Computed values

- MoVPt2Se8 (P2), sheet, 2 layers: rVV10 EA 4.93 eV
- calcium antimonide (CaSb) (R3m, #160), (11-20) facet, film thickness 9.7 Å: HISS EA 3.62 eV
- BeCdSe2 (Pmn21), (100) surface, 5.8 Å film: HISS EA 3.34 eV
- RuSeTe(001) surface (P2<sub>1</sub>3, #198), film thickness 9.2 Å: HSE06 EA 4.01 eV
- lutetium thallium fluoride (Lu<sub>2</sub>TlF<sub>7</sub>) (Cmmm, #65), (100) facet, film thickness 10.3 Å: PBEsol EA 2.42 eV
- H<sub>2</sub>LiN, substitutional Ni impurity at the Li site in a sheet, 25% Ni doping: PBEsol EA 3.69 eV
- SiTe<sub>4</sub>Tl<sub>2</sub>Zn(100) surface (I-42m, #121), film thickness 4.2 Å: PBEsol EA 4.36 eV
- CdGeK<sub>2</sub>Se<sub>4</sub>(100) surface (I-42m, #121), film thickness 11.9 Å: mBEEF EA 3.65 eV